According to r2SCAN+rVV10, the etch step H(g) → H (on the site's own Si), with the surface's Ge-Si parted (the first reaction of H• near the Si-Ge dimer bond of (*Ge)2(*GeH)SiH; Ge in place of three of the site's Si neighbours) on H-terminated Si(100)-(2×1), one H per dimer atom (in-plane supercell area: 1.18 nm2) has a zero-point correction to the reaction energy (from the separated reactants to the product) of 0.20 eV.
According to r2SCAN+rVV10, the reaction Cl* + H* → HCl(g) (recombinative desorption) at neighbouring atoms of two dimers in one row (Ge-Cl and Ge-H) on Ge-monolayer-covered Si(001)-(2×1), H-terminated except at the reaction site (2.36 nm² simulation cell) has a zero-point correction to the reaction energy (to the separated products) of -0.06 eV.